- monoclinic zirconia, fluorine atom occupying an oxygen lattice site, ground-state configuration in each charge state: DD-r²SCAN (remark: not checked against measurements) relaxation volume in charge state 0 2.9 Å3
- zircon-type hafnium silicate, defect pair of an oxygen monovacancy and a boron atom occupying a silicon lattice site, ground-state configuration in each charge state: DD-r²SCAN (remark: not checked against measurements) relaxation volume for q = +1, E_F at the VBM -4.8 Å3, relaxation volume of the defect with charge +1, electron chemical potential at the CBM -0.9 Å3, rate of change of the formation energy with equibiaxial tensile strain in (001), charge +1, Fermi level at the top of the valence band 38 meV/%, minimum ∂E_form/∂ε over orientations, uniaxial tension along [100] with lateral relaxation, charge state +1, Fermi level at E_v -38 meV/%, formation energy change per unit tensile strain under [100] uniaxial stress, highest value over orientations, q = +1, E_F at the valence band maximum 75 meV/%